1. reaction N2H4* → 2 NH2* on Ru(0001) precovered with 1.3 chd per nm², 1.59 nm² cell, chd: 1,3-cyclohexadiene: harmonic transition-state theory on r2SCAN+rVV10//rev-vdW-DF2 (remark: the same calculation in rev-vdW-DF2 missed its lab check on clean surfaces' barriers; the search may have missed a lower arrangement of the layer) lg(k_fwd/s⁻¹) at 200 °C 8.3, lg(k_fwd/s⁻¹) at 300 °C 9.2, lg(k_fwd/s⁻¹) at 400 °C 9.8, log10 kb (s⁻¹ per site, unit coverages) at 300 °C -8.1
2. fragmentation of surface-bound SiH₃N(CH₃)₂ into N(CH₃)₂ and SiH₃ adsorbates on Si-terminated NbSi₂(10-12) after preadsorption of 16.3 × 10¹⁴ F atoms/cm², 1.53 nm² cell: harmonic transition-state theory on RPBE//rev-vdW-DF2 (remark: the surface itself rearranges; it may split as it lands; the layer has a lower arrangement that the search missed; a structure isn't fully relaxed; the layer rearranges into a higher form than its reference, and a lower one may exist; may include a further rebuilding of the surface; the barrier may be too low, as DFT didn't follow the whole path; may be too fast, as any rise to the separated fragments isn't counted) lg(k_fwd/s⁻¹) at 200 °C -15.5, lg(k_fwd/s⁻¹) at 300 °C -10.7, lg(k_fwd/s⁻¹) at 400 °C -7.3
3. cyclo[CCCH₂CH₂CCCH₂CH]* → cyclo[CCCH₂CH₂CCCHCH]* + H* on Ir(100): harmonic transition-state theory on optB88-vdW//rev-vdW-DF2 (remark: the same calculation in rev-vdW-DF2 missed its lab check on barriers) lg(k_fwd/s⁻¹) at 200 °C 3.3, lg(k_fwd/s⁻¹) at 300 °C 5.2, lg(k_fwd/s⁻¹) at 400 °C 6.6, log10 kb (s⁻¹ per site, unit coverages) at 300 °C 3.1
4. reaction Rh(CH₂CHCH₂)(CO)₂* + O* → Rh(CH₂CHCH)(CO)₂* + OH* on Rh(211) precovered with 7.5 O per nm², 1.07 nm² cell: harmonic transition-state theory on r2SCAN+rVV10//rev-vdW-DF2 (remark: the same calculation in rev-vdW-DF2 missed its lab check on clean surfaces' barriers; the layer rearranges into a higher form than its reference, and a lower one may exist; the slab's lower magnetic state isn't used; may be too fast, as any rise to the separated fragments isn't counted) log10 k_fwd (s⁻¹ per site, unit coverages) at 200 °C 1.6, log10 k_fwd (s⁻¹ per site, unit coverages) at 300 °C 3.6, log10 k_fwd (s⁻¹ per site, unit coverages) at 400 °C 5.0
5. elementary step H₂* → 2H* on Mo(110) in the presence of 2.3 acac* per nm², 1.75 nm² cell, acac: acetylacetonate: harmonic transition-state theory on rev-vdW-DF2 (remark: this method missed its lab check on clean surfaces' barriers; the layer has a lower arrangement that the search missed) lg(k_fwd/s⁻¹) at 200 °C 13.0, lg(k_fwd/s⁻¹) at 300 °C 13.1, lg(k_fwd/s⁻¹) at 400 °C 13.1, log10 kb (s⁻¹ per site, unit coverages) at 300 °C 5.5, log10 of the probability of reaction per impinging gas molecule at 300 °C, provided the layer does not block it 0.0
6. conversion of Al(N(CH₃)₂)2 and NiCl₂ into Al(N(CH₃)₂)2Cl and NiCl (all adsorbed) on the aluminum-terminated (10-11) face of Ni₂Al₃: harmonic transition-state theory on RPBE//rev-vdW-DF2 log10 k_fwd (s⁻¹ per site, unit coverages) at 200 °C 4.5, log10 k_fwd (s⁻¹ per site, unit coverages) at 300 °C 5.9, log10 k_fwd (s⁻¹ per site, unit coverages) at 400 °C 6.8, log10 kb (s⁻¹ per site, unit coverages) at 300 °C 1.3
7. elementary step MoBr₄(ads) + H(ads) → MoBr₃(ads) + HBr(ads) on tetragonal MoSi₂(110) (Mo/Si termination): harmonic transition-state theory on optB88-vdW//rev-vdW-DF2 (remark: the same calculation in rev-vdW-DF2 missed its lab check on barriers; the saddle is only one stage's, and another may be higher; DFT didn't follow the whole path; the saddle is mainly another motion than the bond's breaking) log10 k_fwd (s⁻¹ per site, unit coverages) at 200 °C -8.2, log10 k_fwd (s⁻¹ per site, unit coverages) at 300 °C -4.5, log10 k_fwd (s⁻¹ per site, unit coverages) at 400 °C -1.8, log10 kb (s⁻¹ per site, unit coverages) at 300 °C 9.1
8. Al(CH₃CH(CH₂)CH₃)3(ads) → Al(CH₃CH(CH₂)CH₃)2(ads) + CH₃CH(CH₂)CH₃(ads) on RuAl(100), Al termination: harmonic transition-state theory on r2SCAN+rVV10//rev-vdW-DF2 (remark: the same calculation in rev-vdW-DF2 missed its lab check on barriers) lg(k_fwd/s⁻¹) at 200 °C 2.8, lg(k_fwd/s⁻¹) at 300 °C 4.7, lg(k_fwd/s⁻¹) at 400 °C 6.0
9. AlH(CH₃)₂* → Al(CH₃)₂* + H* on Al/Co-terminated CoAl(110) with 6.6 preadsorbed CO per nm², 0.91 nm² cell: harmonic transition-state theory on RPBE//rev-vdW-DF2 (remark: only an estimate, as no saddle converged) lg(k_fwd/s⁻¹) at 200 °C 10.1, lg(k_fwd/s⁻¹) at 300 °C 10.5, lg(k_fwd/s⁻¹) at 400 °C 10.8, log10 kb (s⁻¹ per site, unit coverages) at 300 °C 5.5, log10 of the probability of reaction per impinging gas molecule at 300 °C, provided the layer does not block it -1.8
10. HCN* dissociating to CN* + H* on Al/Cu-terminated η2-CuAl(001) (b < c < a): harmonic transition-state theory on rev-vdW-DF2 (remark: this method missed its lab check on barriers) lg(k_fwd/s⁻¹) at 200 °C 7.2, lg(k_fwd/s⁻¹) at 300 °C 8.2, lg(k_fwd/s⁻¹) at 400 °C 9.0, log10 kb (s⁻¹ per site, unit coverages) at 300 °C 5.8, log10 of the reactive sticking coefficient at 300 °C 0.0
11. CH₃CNC(CH₂)CH₂* dissociating to CH₃CNC(CH)CH₂* + H* on Al/Cu-terminated θ-CuAl₂(101): harmonic transition-state theory on RPBE//rev-vdW-DF2 (remark: the surface itself rearranges) lg(k_fwd/s⁻¹) at 200 °C -1.8, lg(k_fwd/s⁻¹) at 300 °C 0.8, lg(k_fwd/s⁻¹) at 400 °C 2.6, log10 kb (s⁻¹ per site, unit coverages) at 300 °C 6.8
12. reaction AlF* + H* → Al* + HF* on Al-terminated D023-ZrAl3(110): harmonic transition-state theory on RPBE//rev-vdW-DF2 (remark: a lower path, on which other bonds change too, may exist) log10 k_fwd (s⁻¹ per site, unit coverages) at 200 °C -8.9, log10 k_fwd (s⁻¹ per site, unit coverages) at 300 °C -5.0, log10 k_fwd (s⁻¹ per site, unit coverages) at 400 °C -2.3, log10 kb (s⁻¹ per site, unit coverages) at 300 °C 8.5
13. loss of one F atom from adsorbed SiF₄ to the Co/Si-terminated CoSi₂(110) surface, leaving SiF₃* and F*: harmonic transition-state theory on optB88-vdW//rev-vdW-DF2 (remark: the same calculation in rev-vdW-DF2 missed its lab check on barriers) lg(k_fwd/s⁻¹) at 200 °C 2.3, lg(k_fwd/s⁻¹) at 300 °C 3.9, lg(k_fwd/s⁻¹) at 400 °C 5.1, log10 kb (s⁻¹ per site, unit coverages) at 300 °C 0.7, log10 of the reactive sticking coefficient at 300 °C -8.6
14. the reaction AlH(CH3)2* → AlH(CH3)* + CH3* on Al/Sc-terminated Al3Sc(111) precovered with 4.3 N(CH3)2 per nm², 1.16 nm² cell: harmonic transition-state theory on optB88-vdW//rev-vdW-DF2 (remark: the same calculation in rev-vdW-DF2 missed its lab check on clean surfaces' barriers; the barrier may be far too high, as the path may not begin at the reactant's lowest pose; the surface itself rearranges) lg(k_fwd/s⁻¹) at 200 °C -3.5, lg(k_fwd/s⁻¹) at 300 °C -0.7, lg(k_fwd/s⁻¹) at 400 °C 1.3, log10 of the probability of reaction per impinging gas molecule at 300 °C, provided the layer does not block it -5.5
15. SiI₂CH₃* → CH₃* + SiI₂* on Si/Ti-terminated Ti₅Si₃(0001): harmonic transition-state theory on optB88-vdW//rev-vdW-DF2 (remark: the same calculation in rev-vdW-DF2 missed its lab check on barriers; the program warned about an electronic state) lg(k_fwd/s⁻¹) at 200 °C -2.3, lg(k_fwd/s⁻¹) at 300 °C 0.4, lg(k_fwd/s⁻¹) at 400 °C 2.4, log10 kb (s⁻¹ per site, unit coverages) at 300 °C -4.5
16. Al(CH₃)₃* → Al(CH₃)₂* + CH₃* step on a mixed Al/Rh-terminated RhAl(110) slab carrying 5.9 co-adsorbed Cl per nm², 1.01 nm² cell: harmonic transition-state theory on RPBE//rev-vdW-DF2 (remark: the layer rearranges into a higher form than its reference, and a lower one may exist; the reactant is unbound in this method, so this means little) lg(k_fwd/s⁻¹) at 200 °C 12.8, lg(k_fwd/s⁻¹) at 300 °C 12.9, lg(k_fwd/s⁻¹) at 400 °C 13.0
17. dissociation of adsorbed H₂ into 2 adsorbed H on Al-terminated Al₃Ta(110) precovered with C at 10.0 atoms/nm², 1.4 nm² cell: harmonic transition-state theory on optB88-vdW//rev-vdW-DF2 (remark: the same calculation in rev-vdW-DF2 missed its lab check on clean surfaces' barriers; the surface itself rearranges; the layer rearranges into a lower form than its reference; counts from the reactant's rearranged layer; may include a further rebuilding of the surface; a lower path may have been missed) lg(k_fwd/s⁻¹) at 200 °C 5.8, lg(k_fwd/s⁻¹) at 300 °C 6.4, lg(k_fwd/s⁻¹) at 400 °C 6.9
18. reaction Al(CH3)* → Al* + CH3* on Al/Ni-terminated NiAl(110) precovered with 5.3 Al(CH3) per nm², 0.94 nm² cell: harmonic transition-state theory on rev-vdW-DF2 (remark: this method missed its lab check on clean surfaces' barriers) lg(k_fwd/s⁻¹) at 200 °C -6.2, lg(k_fwd/s⁻¹) at 300 °C -2.9, lg(k_fwd/s⁻¹) at 400 °C -0.7, log10 kb (s⁻¹ per site, unit coverages) at 300 °C 8.9
19. the reaction Ti(CH2)(CH3)Cp2* → Ti(CH3)Cp2* + CH2* on Si-terminated C49-TiSi2(021) (axes a < c < b): harmonic transition-state theory on r2SCAN+rVV10//rev-vdW-DF2 (remark: the same calculation in rev-vdW-DF2 missed its lab check on barriers) lg(k_fwd/s⁻¹) at 200 °C 3.3, lg(k_fwd/s⁻¹) at 300 °C 4.9, lg(k_fwd/s⁻¹) at 400 °C 6.0, log10 kb (s⁻¹ per site, unit coverages) at 300 °C 5.2
20. the reaction Hf(CH3O)(MeCp)2(CH3)(NH3)* → Hf(CH3O)(MeCp)2(NH3)* + CH3* on Hf/N-terminated HfN(100): harmonic transition-state theory on optB88-vdW//rev-vdW-DF2 (remark: the same calculation in rev-vdW-DF2 missed its lab check on barriers) lg(k_fwd/s⁻¹) at 200 °C -0.7, lg(k_fwd/s⁻¹) at 300 °C 1.7, lg(k_fwd/s⁻¹) at 400 °C 3.3, log10 kb (s⁻¹ per site, unit coverages) at 300 °C 4.6
21. reaction Pt(MeCp)(CH3)2* → Pt(CH3)2* + (MeCp)* on Pt(111): harmonic transition-state theory on optB88-vdW//rev-vdW-DF2 (remark: the same calculation in rev-vdW-DF2 missed its lab check on barriers; an adsorbate's ring lies on the surface, and has nearly left its metal) lg(k_fwd/s⁻¹) at 200 °C 11.1, lg(k_fwd/s⁻¹) at 300 °C 11.6, lg(k_fwd/s⁻¹) at 400 °C 11.9
22. SiHF₃* → SiHF₂* + F* on Si-terminated HfSi(210) (b < c < a): harmonic transition-state theory on rev-vdW-DF2 (remark: this method missed its lab check on barriers) lg(k_fwd/s⁻¹) at 200 °C 10.3, lg(k_fwd/s⁻¹) at 300 °C 10.7, lg(k_fwd/s⁻¹) at 400 °C 11.0, log10 kb (s⁻¹ per site, unit coverages) at 300 °C 8.7, log10 of the reactive sticking coefficient at 300 °C 0.0
23. the reaction Si(CH3)3(OCH(CH2N(CH3)2)(CH3))* → Si(CH3)2(OCH(CH2N(CH3)2)(CH3))* + CH3* on Ni(111): harmonic transition-state theory on RPBE//rev-vdW-DF2 (remark: the reactant is unbound in this method, so this means little) lg(k_fwd/s⁻¹) at 200 °C -11.7, lg(k_fwd/s⁻¹) at 300 °C -7.6, lg(k_fwd/s⁻¹) at 400 °C -4.8
24. reaction Ti(N(CH3)2)2Cl2* → Ti(N(CH3)2)2Cl* + Cl* on Al-terminated Al3Ti(110) precovered with 8.6 Cl per nm², 1.4 nm² cell: harmonic transition-state theory on optB88-vdW//rev-vdW-DF2 (remark: the same calculation in rev-vdW-DF2 missed its lab check on clean surfaces' barriers; the surface itself rearranges; the layer rearranges into a higher form than its reference, and a lower one may exist; may include a further rebuilding of the surface; the layer is metastable; only an estimate, as no saddle converged; may be too fast, as any rise to the separated fragments isn't counted) lg(k_fwd/s⁻¹) at 200 °C -6.0, lg(k_fwd/s⁻¹) at 300 °C -2.8, lg(k_fwd/s⁻¹) at 400 °C -0.6, log10 of the probability of reaction per impinging gas molecule at 300 °C, provided the layer does not block it -13.5